Calculated properties

| compound | space group | method | result |
|---|---|---|---|
| MoMgKCl6 | P-31c, No. 163 | r2SCAN+U+rVV10 | effective density of states at the valence band edge at 300 K 7.3e+20 cm^-3; VB1–VB2 splitting in the spin channel of the VBM 0.00 eV; energy distance to the opposite-spin VBM 0.99 eV |
| InAg2PdMg4 | R-3m, No. 166 | r²SCAN | Pd 4d PDOS per atom integrated over occupied states 9.7; DOS-weighted average of E − EF over occupied Pd 4d states -3.09 eV; Ag 4d PDOS per atom integrated over occupied states 9.9; DOS-weighted average of E − EF over occupied Ag 4d states -5.47 eV; In 5s PDOS per atom integrated over occupied states 1.6; DOS-weighted average of E − EF over occupied In 5s states -5.88 eV |
| La3BiPO | P21/m | r2SCAN+rVV10 | C11 84.5 GPa; C12 49.6 GPa; C13 26.3 GPa; C22 117 GPa; C23 23.8 GPa; C33 103 GPa |
| RhMgSr | I4/mmm, No. 139 | r²SCAN | formation enthalpy -0.29 eV/atom |